First-principles data

Within r²SCAN, Sc5Ge2 [C2/c] is found to have an average Bader volume of Sc of 16.7 Å3 and an average Bader volume of Ge of 34.5 Å3.
Within r²SCAN, BaMgInSn2 [I-4m2] is found to have an average Bader volume of Ba of 30.1 Å3, an average Bader volume of Mg of 8.5 Å3, an average Bader volume of In of 31.0 Å3 and an average Bader volume of Sn of 41.1 Å3.
Within r2SCAN+rVV10, Cs2CrPu2Se6 [C2/m] is found to have an average Bader volume of Cs of 38.1 Å3, an average Bader volume of Cr of 11.4 Å3, an average Bader volume of Pu of 20.7 Å3 and an average Bader volume of Se of 35.4 Å3.
NbW4Mo3 [Pmmm] was studied in r²SCAN, where its average Bader volume of Nb equals 13.7 Å3, its average Bader volume of W equals 17.2 Å3 and its average Bader volume of Mo equals 15.2 Å3.
GeTeSe [P21/m] was studied in r2SCAN+rVV10, where its average Bader volume of Ge equals 18.1 Å3, its average Bader volume of Te equals 33.0 Å3 and its average Bader volume of Se equals 29.6 Å3.
Within r2SCAN+U, Sr2MnSnO6 [P4/mmm] is found to have an average Bader volume of Sr of 15.7 Å3, an average Bader volume of Mn of 6.8 Å3, an average Bader volume of Sn of 8.8 Å3 and an average Bader volume of O of 12.6 Å3.
Within r²SCAN, Mg2Ir2Si [P4/mbm] is found to have an average Bader volume of Mg of 5.8 Å3, an average Bader volume of Ir of 28.8 Å3 and an average Bader volume of Si of 11.9 Å3.
Na2MgHf2Te6 [C2/m] was studied in r2SCAN+rVV10, where its average Bader volume of Na equals 10.0 Å3, its average Bader volume of Mg equals 6.7 Å3, its average Bader volume of Hf equals 14.9 Å3 and its average Bader volume of Te equals 45.9 Å3.
Within r²SCAN, Ni9PdAl2 [P4/mmm] is found to have an average Bader volume of Ni of 12.3 Å3, an average Bader volume of Pd of 14.4 Å3 and an average Bader volume of Al of 5.0 Å3.
Within r²SCAN, Y4NiAl [P21/m] is found to have an average Bader volume of Y of 20.2 Å3, an average Bader volume of Ni of 32.0 Å3 and an average Bader volume of Al of 40.5 Å3.
moschelite (HgI) [I4/mmm] was studied in r2SCAN+rVV10, where its average Bader volume of Hg equals 28.9 Å3 and its average Bader volume of I equals 41.4 Å3.
Within r²SCAN, La4RhSi [C2/c] is found to have an average Bader volume of La of 28.6 Å3, an average Bader volume of Rh of 25.9 Å3 and an average Bader volume of Si of 33.9 Å3.
Within r²SCAN, La6N4Te [Cmcm] is found to have an average Bader volume of La of 23.1 Å3, an average Bader volume of N of 17.1 Å3 and an average Bader volume of Te of 38.6 Å3.
Within r²SCAN, Eu2OsH6 [Fm-3m] is found to have an average Bader volume of Eu of 19.5 Å3, an average Bader volume of Os of 18.1 Å3 and an average Bader volume of H of 8.1 Å3.
Within r2SCAN+U, SrZnCoF6 [P-31c] is found to have an average Bader volume of Sr of 17.6 Å3, an average Bader volume of Zn of 8.5 Å3, an average Bader volume of Co of 9.2 Å3 and an average Bader volume of F of 15.4 Å3.
Within r2SCAN+U, RbPaVO4 [Imma] is found to have an average Bader volume of Rb of 24.8 Å3, an average Bader volume of Pa of 17.1 Å3, an average Bader volume of V of 12.3 Å3 and an average Bader volume of O of 15.4 Å3.
Within r²SCAN, Mg7InGa5 [Imm2] is found to have an average Bader volume of Mg of 9.8 Å3, an average Bader volume of In of 35.6 Å3 and an average Bader volume of Ga of 32.1 Å3.
Within r2SCAN+U, LiFeW2O8 [C2/c] is found to have an average Bader volume of Li of 3.2 Å3, an average Bader volume of Fe of 7.6 Å3, an average Bader volume of W of 8.8 Å3 and an average Bader volume of O of 12.8 Å3.
Pd4Au5Bi [C2/m] was studied in r²SCAN, where its average Bader volume of Pd equals 15.7 Å3, its average Bader volume of Au equals 19.9 Å3 and its average Bader volume of Bi equals 20.3 Å3.
Tc2C [P63/mmc] was studied in r²SCAN, where its average Bader volume of Tc equals 12.7 Å3 and its average Bader volume of C equals 8.3 Å3.
Within r²SCAN, Pd6Sb2P [P-62m] is found to have an average Bader volume of Pd of 16.5 Å3, an average Bader volume of Sb of 18.6 Å3 and an average Bader volume of P of 13.0 Å3.
Ni6GaSi [P4/mmm] was studied in r²SCAN, where its average Bader volume of Ni equals 10.7 Å3, its average Bader volume of Ga equals 10.9 Å3 and its average Bader volume of Si equals 10.7 Å3.
Y12Co6Pb [Im-3] was studied in r²SCAN, where its average Bader volume of Y equals 20.1 Å3, its average Bader volume of Co equals 26.4 Å3 and its average Bader volume of Pb equals 48.5 Å3.
Within r²SCAN, HfS [I41md] is found to have an average Bader volume of Hf of 14.8 Å3 and an average Bader volume of S of 19.4 Å3.
ScNiZn [Pnma] was studied in r²SCAN, where its average Bader volume of Sc equals 11.2 Å3, its average Bader volume of Ni equals 18.4 Å3 and its average Bader volume of Zn equals 16.2 Å3.
Y4PtAl [F-43m] was studied in r²SCAN, where its average Bader volume of Y equals 21.0 Å3, its average Bader volume of Pt equals 37.4 Å3 and its average Bader volume of Al equals 34.5 Å3.
Within r²SCAN, AgGa6Al [P-1] is found to have an average Bader volume of Ag of 20.3 Å3, an average Bader volume of Ga of 19.5 Å3 and an average Bader volume of Al of 11.9 Å3.
Within r²SCAN, LaRh6Ge3Sb [P-6m2] is found to have an average Bader volume of La of 20.0 Å3, an average Bader volume of Rh of 17.2 Å3, an average Bader volume of Ge of 14.3 Å3 and an average Bader volume of Sb of 15.1 Å3.
Within r²SCAN, Sc2Ni4Ga3 [Cmce] is found to have an average Bader volume of Sc of 11.1 Å3, an average Bader volume of Ni of 15.2 Å3 and an average Bader volume of Ga of 14.9 Å3.
Within r2SCAN+rVV10, Tl4Ru2OCl10 [I4/mmm] is found to have an average Bader volume of Tl of 28.6 Å3, an average Bader volume of Ru of 12.1 Å3, an average Bader volume of O of 12.1 Å3 and an average Bader volume of Cl of 26.8 Å3.
Within r²SCAN, Fe2PtO [C2] is found to have an average Bader volume of Fe of 10.7 Å3, an average Bader volume of Pt of 21.7 Å3 and an average Bader volume of O of 11.4 Å3.
hexagonal K3Bi [P63/mmc] was studied in r2SCAN+rVV10, where its average Bader volume of K equals 28.5 Å3 and its average Bader volume of Bi equals 88.9 Å3.